Simulation summary

Mg3HgS2Se2 (P3m1), (11-20) surface plane, film 6.2 angstroms in thickness by DFT-r2SCAN → mean nearest-neighbor separation 2.454 Å, vertical distance between the film's topmost and bottommost nuclei 4.533 Å, shortest interatomic distance d_min 2.352 Å
MnFeCo (I4mm), (100) surface, 4.2 Å film by DFT-PBEsol → mean nearest-neighbor separation 2.390 Å, vertical distance between the film's topmost and bottommost nuclei 2.879 Å, shortest interatomic distance d_min 2.341 Å
NbN (I41md), (110) surface plane, film 7.1 angstroms in thickness by DFT-PBEsol → mean nearest-neighbor separation 2.125 Å, vertical distance between the film's topmost and bottommost nuclei 5.994 Å, shortest interatomic distance d_min 2.086 Å
Ga4Mo2Sc (I4/mmm), (101) surface plane, film 8.2 angstroms in thickness by DFT-PBEsol → mean nearest-neighbor separation 2.596 Å, vertical distance between the film's topmost and bottommost nuclei 6.765 Å, shortest interatomic distance d_min 2.432 Å
ordered Ge0.5Si0.5O2 (P21/c), (010) surface plane, film 6.5 angstroms in thickness by DFT-PBEsol → mean nearest-neighbor separation 1.763 Å, vertical distance between the film's topmost and bottommost nuclei 6.204 Å, shortest interatomic distance d_min 1.709 Å
BiGaNi2 (Pmn21), (100) surface plane, film 6.1 angstroms in thickness by DFT-PBE → mean nearest-neighbor separation 2.469 Å, vertical distance between the film's topmost and bottommost nuclei 4.616 Å, shortest interatomic distance d_min 2.349 Å
alpha-InCuSe2, (110) surface plane, film 8.2 angstroms in thickness by DFT-r2SCAN → mean nearest-neighbor separation 2.417 Å, vertical distance between the film's topmost and bottommost nuclei 6.687 Å, shortest interatomic distance d_min 2.321 Å
TaAs (I41md), (100) surface plane, film 5.1 angstroms in thickness by DFT-PBEsol → mean nearest-neighbor separation 2.557 Å, vertical distance between the film's topmost and bottommost nuclei 3.776 Å, shortest interatomic distance d_min 2.442 Å
IrRu2 (Immm), (100) surface plane, film 6.8 angstroms in thickness by DFT-PBE → mean nearest-neighbor separation 2.580 Å, vertical distance between the film's topmost and bottommost nuclei 5.141 Å, shortest interatomic distance d_min 2.567 Å
AlB2P2As (P3m1), (11-20) surface, 10.0 Å film by DFT-PBEsol → mean nearest-neighbor separation 2.053 Å, vertical distance between the film's topmost and bottommost nuclei 10.01 Å, shortest interatomic distance d_min 1.901 Å
GeSb2Se4 (R3m), two-dimensional (2D) nanosheet, 2L by rev-vdW-DF2 → mean nearest-neighbor separation 2.788 Å, height difference Δz between the highest and lowest atoms 23.55 Å, average interlayer spacing 13.10 Å
AgPtSr2As2 (P-6m2), (11-20) surface plane, film 4.3 angstroms in thickness by DFT-PBEsol → mean nearest-neighbor separation 2.640 Å, vertical distance between the film's topmost and bottommost nuclei 2.957 Å, shortest interatomic distance d_min 2.390 Å
ordered Al0.5Ga0.5P (P3m1), (11-20) surface plane, film 5.8 angstroms in thickness by DFT-PBE → mean nearest-neighbor separation 2.347 Å, vertical distance between the film's topmost and bottommost nuclei 4.257 Å, shortest interatomic distance d_min 2.314 Å
Mg2Zn2STe3 (Cm), (010) surface, 4.3 Å film by DFT-PBEsol → mean nearest-neighbor separation 2.441 Å, vertical distance between the film's topmost and bottommost nuclei 2.940 Å, shortest interatomic distance d_min 2.235 Å
Cu3Au2 (C2/m), (001) surface plane, film 11.1 angstroms in thickness by DFT-PBEsol → mean nearest-neighbor separation 2.547 Å, vertical distance between the film's topmost and bottommost nuclei 9.386 Å, shortest interatomic distance d_min 2.496 Å
CdI2-type CoO2, two-dimensional (2D) nanosheet, 2L by PBE+D3(BJ) → mean nearest-neighbor separation 1.877 Å, height difference Δz between the highest and lowest atoms 6.334 Å, average interlayer spacing 4.448 Å